Simulation summary

| compound | symmetry | method | remark | energy of mixing from RbLiO and NaLiO in the Pnma structure [meV/atom] |
|---|---|---|---|---|
| RbNaLi2O2 | Pmn21 | PBEsol+D3(BJ) | doubtful: it includes the strain energy of another functional's geometry | 93.53 |
| monoclinic Rb3NaLi4O4 | Pm | DFT (PBEsol) | doubtful: the cell and its end members may not have kept one structure | 31.75 |